Computed values

compound & space group & case & theory & mean nearest-neighbor separation [Å] & vertical height h between the lowest and highest atoms [Å] & avg. interlayer spacing [Å] \\
\hline
monoclinic PtSe$_{4}$Sn & P2/m & free-standing 2D crystal, 2 layers & PBE+D3(BJ) & 2.561 & 8.441 & 5.416 \\